Simulation summary

ωB97X-D3(BJ) run on gaseous FeF(CO)4, name: tetracarbonylfluoroiron finished: Fe-F internuclear distance = 1.861 Å, minimum center–ligand bond length r(Fe–C) = 1.809 Å, maximum centre-to-ligand Fe–C distance = 1.903 Å, smallest C–Fe–C bond angle = 92 deg, maximum C-Fe-C angle = 163 deg, smallest carbon–iron–fluorine angle = 85 deg
ωB97X-D3(BJ) run on gaseous FeF2(CO)3⁺, sextet, cation of: tricarbonyldifluoroiron (remark: a ground state's spin is unsure) finished: distance from central Fe to ligand F = 1.739 Å, minimum center–ligand bond length r(Fe–C) = 2.288 Å, maximum centre-to-ligand Fe–C distance = 2.333 Å, smallest C–Fe–C bond angle = 87 deg, maximum C-Fe-C angle = 174 deg, smallest carbon–iron–fluorine angle = 91 deg
ωB97X-D3(BJ) run on gaseous FeF(CO)2⁻, triplet, anion of: dicarbonylfluoroiron finished: Fe-F internuclear distance = 1.869 Å, distance from central Fe to ligand C = 1.808 Å, C-Fe-C bond angle = 92 deg, C–Fe–F angle = 134 deg